Simulation summary

SevenNet-0 (machine-learned potential) run on TaSi3C4 [P3m1] finished: lowest optical-branch frequency at the BZ center (negative for an imaginary mode) = 94.07 cm^-1
PBE+D3(BJ) run on Ag1 Br2 K1 [P4/mmm, #123] finished: electron band mass = 0.25 m_0